1. vanadium oxide V2O3 [C2/c, #15]: r2SCAN+U net magnetization 0.00 Bohr magnetons per atom
2. intermetallic Mg6IrBi2 [P-62m, #189]: DFT-r2SCAN net magnetization 0.00 Bohr magnetons per atom
3. copper selenide CuSe [Cmcm, #63]: rev-vdW-DF2 net magnetization 0.00 Bohr magnetons per atom
4. intermetallic ZrInSn [Cmcm, #63]: DFT-r2SCAN net magnetization 0.00 Bohr magnetons per atom